1. the aqueous cleavage of the Si-O bond of Si(OH)2-O in the ring Si(OH)2O(SiH2O)3 (a cluster model of SiO2) by HO2⁻ (keeping its O-O bond), 3 further explicit waters, etchant at 1 mol/L, associative path: PBE0-D3(BJ)/SMD//B3LYP-D4 (remark: this method missed its lab check; the change with temperature is unreliable) log10 of the reaction rate per bond in 1/s from the Eyring equation at 80 °C with 1 M etchant 3.4
2. Si dangling bond (backed by three C) with added SH near the interface of nitrided SiO2 on the polar faces of 4H-SiC, 0.7 Å into the 4H-SiC from interface 1, the Si face, (0001), of 4H-SiC against nitrided SiO2: r2SCAN (remark: one site in one model; shallow levels aren't counted; a lower structure may be missing; its depth differs with its charge) energetically favoured defect charge q throughout the energy gap of 4H-SiC 0.00 e
3. α-quartz SiO2, sulfur substitutional on oxygen neighboring a sulfur substitutional on oxygen, in its lowest form at each charge: HSE06 (remark: its two charges lie on unlike sites or axes; not checked against measurements) (+1/0) donor level above the valence band 2.20 eV, pressure dependence of the (+1/0) level above EV, d(ET − EV)/dP 77 meV/GPa, pressure coefficient of the (+1/0) transition level relative to the conduction band, as depth below the CBM 28 meV/GPa
4. an O vacancy near the interface of amorphous SiO2 on monolayer MoS2, 4.0 Å into the amorphous SiO2 from interface 2, at a site bonded to 2 Si, Fermi level at the VBM of monolayer MoS2, against O2 molecules: HSE06+D3(BJ) (remark: one site in one model; not checked against measurements) formation energy, charge state +2 6.45 eV, formation energy, charge state +1 6.31 eV, formation energy, charge state 0 5.75 eV
5. monoclinic HfO2 [P21/c], C on O's site next to La on Hf's site, charge 0, spin 1/2, on the O site with 4 Hf at a mean 2.20 Å, about C1 symmetry, nucleus: Hf with 6 O at 2.00 to 2.35 Å and 1 C at 2.13 Å, 2.13 Å from the atom with the most spin: DD-PBE0 on HSE06 geometries (remark: the isotropic part lacks core polarization) Hf-177 isotropic HFCC -15.0 MHz, ¹⁷⁷Hf anisotropic hyperfine parameter b (A∥ = a + 2b) 1.05 MHz
6. Pt(111)/wz-Al0.67Sc0.33N(0001)/Pt(111) heterostructure under short-circuit conditions, 8 cation planes thick, ordered alloy with zigzag chains of the rarer cation, fcc Pt strained to fit the film, abrupt single-domain model, polarized from bottom to top, with one N vacancy in the layer of cation plane 5 from the bottom, one per 55 Å², neutral cell: r2SCAN+rVV10 (remark: not checked against measurements) E_f(vacancy) (vs. N2 at 0 K, uncorrected) 4.02 eV, defect-induced change in total Bader electron population of the bottom electrode's host atoms 0.15, net electrons gained by the top electrode's host atoms from the defect (QTAIM) 0.21
7. the gas-phase dissociative ionization e⁻ + MgCp(OSiMe3) → Mg(OSiMe3)⁺ (rearranged) + Cp + 2 e⁻: PBE0-D3(BJ)//ωB97X-D3(BJ) (remark: not checked against measurements) thermochemical threshold Eth(0 K) 10.51 eV
8. bare (1-102) surface of α-Al2O3, ordered monolayer of the phosphonic acid C4H11O3P (R-PO(OH)2 → RPO3H* + H*, R = butyl, H* on a surface anion), 2.74 molecules per nm², 2 per cell: r2SCAN+rVV10 on rev-vdW-DF2 geometries (remark: this kind of calculation missed its lab check; such changes were mostly too negative; protons moved, so the layer isn't quite the equation's product) work function change upon coating (vacuum level shift, no band bending) -0.45 eV
9. slab model of the orthorhombic Pca21 Hf0.5Zr0.5O2 (011) surface (free-standing, 8 cation layers), polar axis c, Hf and Zr in alternate planes, with 2 × (F⁻ added on the positive face and O replaced by F on the negative face) per 37 Å² cell: r2SCAN+rVV10 (remark: not checked against measurements; it may have no barrier to the lower form; only metastable) interlayer separation Δz between cation planes 1 and 2 (plane 1 at the positive polar surface) 1.523 Å, interlayer separation Δz between cation planes 2 and 3 (plane 1 at the positive polar surface) 1.850 Å, interlayer separation Δz between cation planes 3 and 4 (plane 1 at the positive polar surface) 1.699 Å, interlayer separation Δz between cation planes 4 and 5 (plane 1 at the positive polar surface) 1.720 Å, interlayer separation Δz between cation planes 5 and 6 (plane 1 at the positive polar surface) 1.712 Å, interlayer separation Δz between cation planes 6 and 7 (plane 1 at the positive polar surface) 1.819 Å
10. AlAs [#216], interstitial Cu at the core of the 90° Shockley partial dislocation with As core atoms, Burgers vector 1/6⟨112⟩, line along ⟨110⟩, glide plane (111), core structure: glide set, with the double-period reconstruction, one defect per 16.1 Å of line: r2SCAN (remark: this method missed its lab check in Si; includes the potential of a charged line, which depends on the cell) Eb to the dislocation (Eb > 0 attractive), EF − E_VBM = 0.78 eV 0.67 eV, Eb to the dislocation (Eb > 0 attractive), EF − E_VBM = 1.18 eV 2.11 eV
11. SiH3 adsorbed on Si-terminated Mo3Si(110) precovered with 3.0 CO per nm², 1.35 nm² cell: optB88-vdW//rev-vdW-DF2 (remark: the same calculation in rev-vdW-DF2 missed its lab check on clean surfaces) formation energy with SiH4(g) and H2(g) as reference states -0.97 eV, weakening of adsorption relative to the clean surface (positive if weaker) 0.01 eV
12. clean ruthenium (0001) surface, ordered monolayer of the phosphonic acid C7H9O3P (R-PO(OH)2 → RPO3H* + ½ H2, R = benzyl), 3.17 molecules per nm², 1 per cell: r2SCAN+rVV10 on rev-vdW-DF2 geometries (remark: not checked against measurements) ΔE_rxn per molecule (vs uncoated surface + gas, negative if favourable) -2.77 eV, work function of the surface without the monolayer 5.17 eV
13. ZrO2 in the tetragonal P42/nmc structure with Al replacing 3.12% of the cations and H replacing 1.56% of the anions, stress-free, one quasi-random Zr31AlO63H cell: HSE06 (remark: not checked against measurements) smallest of the three pseudocubic lattice parameters 5.063 Å, median of the three pseudocubic lattice parameters 5.063 Å, largest pseudocubic lattice parameter 5.195 Å
14. borophosphosilicate glass with three B and two P to 14 Si (modelled as Si28B6P4O75), reaction B-O + CH3OH → B-OCH3 + H-O of one molecule with one B-O bond, at one 1.36 Å bond picked as typical, with the attacked B bonded to 3 O, and the leaving O to 1 B and 1 Si at an angle of 124° to the bond, in the product: r2SCAN+rVV10 (remark: the glass is a bond-switching model) B–O distance (attacked atom to leaving atom) 2.25 Å, B–O_mol distance at the attacked B 1.36 Å, separation of the migrating hydrogen from the molecule-derived oxygen 3.35 Å, distance between the leaving O and the transferred H 0.97 Å
15. Ti_Al substitutional defect at the Σ7 (321)[-111] symmetric tilt GB in RuAl (CsCl type), one solute atom per 1.00 nm²: RPBE (remark: not checked against measurements) impurity segregation energy at the most favourable site with respect to a substitutional lattice site in bulk RuAl (negative = exothermic) 0.04 eV
16. GeO2 (rutile, P4₂/mnm, clean (110) surface), reaction Ge(acac)2* + Hacac(g) → Ge(acac)3* + H* (on O) at a top Ge atom (originally bonded to 5 O), 1.43 nm² cell: r2SCAN+rVV10 (remark: not checked against measurements; a state may be metastable; crowded by its periodic images; sensitive to the slab's thickness) reaction energy of the ligand uptake step -1.61 eV
17. amorphous In-Zn-O with In:Zn = 1:2, O atom (bonded to 2 In and 2 Zn; 3.69 Å from the defect) at an O vacancy holding one H (charge -1; as H on metal; the missing O was bonded to 2 In and 2 Zn; nearest metals Zn at 1.9 Å, In at 2.1 Å, In at 2.3 Å, Zn at 2.7 Å and Zn at 3.2 Å): HSE06 on r2SCAN geometries (remark: such values missed their lab check; a learned potential made the glass; it may ionize in a larger cell; metals trap two of the electrons, and in HSE06 such forms are almost never as stable as charge +1) C_Q (e²qQ/h) of ¹⁷O 1.30 MHz
18. Rh in place of one Al atom 4.1 Å below the Al/Co-terminated CoAl(110) surface: RPBE on rescaled rev-vdW-DF2 geometries (remark: the same calculation in rev-vdW-DF2 missed its lab check on pure metals) Rh-for-Al substitution energy vs. solid rhodium and aluminum 2.07 eV
19. amorphous Ga-Zn oxide (Ga:Zn = 5:1), O atom (bonded to 3 Ga at 1.83 to 1.97 Å), defect-free, quenched sample 7: r2SCAN with semicore states (remark: such values missed their lab check; a learned potential made the glass) C_Q (e²qQ/h) of ¹⁷O 5.33 MHz
20. amorphous InGaZnO4 with 6.9 OH per nm², those unreacted O-H bonds that were held in place (3 per cell) around the step O-AlCl2* + H2O → O-AlCl(OH)* + HCl (earlier: AlCl3 monomer binds at O-H and loses Cl as HCl), 1.2 nm² cell: finite-field PBEsol (remark: not checked against measurements; one small patch, and a learned potential made the glass; the product may have lower forms; each bond is taken as a local mode) total stretching-mode intensity IIR after the reaction step (surface-normal field) 46 km/mol
21. reaction IrCp(CO)2* → IrCp(CO)* + CO* on Ir(111) precovered with 1.9 (Cp) per nm², 1.61 nm² cell: harmonic transition-state theory on rev-vdW-DF2 (remark: this method missed its lab check on clean surfaces' barriers; the layer has a lower arrangement that the search missed; may be too fast, as any rise to the separated fragments isn't counted) log10 of the unblocked reaction probability per gas-surface encounter at 300 °C (no blocking by the layer) 0.0
22. gas-phase ligand exchange Ni(CH2CHCH2)Cp + SiH2I2 → NiCpI + SiH2ICH2CHCH2: PW6B95-D3(BJ)//ωB97X-D3(BJ) (remark: not checked against measurements; part of the path wasn't followed, so the barrier may be higher) enthalpy change at 298 K from the separated reactants to the singlet activated complex of step 2 of 2 60.3 kJ/mol
23. In-Ga-Zn oxide (amorphous, 4:1:1 metal atomic ratio), H atom (of a hydroxyl; nearest O at 0.984 and 1.89 Å; its O has In at 2.14 Å (which has 5 O), Zn at 2.21 Å (4 O), In at 2.27 Å (6 O)) at interstitial H (charge -1; as a hydroxyl; nearest metals In at 2.4 Å, Ga at 2.5 Å, In at 2.5 Å, In at 2.6 Å and Zn at 2.7 Å): r2SCAN (remark: such values missed their lab check, which had only other elements; a learned potential made the glass; it may ionize in a larger cell; metals trap two of the electrons, and in HSE06 such forms are almost never as stable as charge +1; includes a lasting rearrangement of the glass) ²H quadrupolar coupling constant (C_Q) 0.233 MHz, η (EFG) 0.06
24. In-Ga-Zn oxide (amorphous, 2:1:3 metal atomic ratio), O atom (neighbours Zn at 1.96 Å (which has 3 O), Zn at 2.01 Å (4 O), In at 2.21 Å (5 O), In at 2.23 Å (5 O); 3.14 Å from the defect) at an O vacancy with one H 3.5 Å away (charge 0; as H on metal; the missing O was bonded to 1 Ga and 3 Zn; the metals nearest to the vacant site are Zn at 1.6 Å, Zn at 2.0 Å, Zn at 2.0 Å, Zn at 2.2 Å and Zn at 3.2 Å): LAK on r2SCAN geometries (remark: a learned potential made the glass; this form is never the stable one in HSE06) s-orbital spin population in the atom's PAW sphere 0.005 electrons, p-orbital spin population in the atom's PAW sphere 0.049 electrons